[r²SCAN] Mn3Zn2N (P4_132, No. 213): volume = 11.9 Å³ per atom
[r2SCAN+U] Li2MnGeO4 (Pmn21): volume = 11.1 Å³ per atom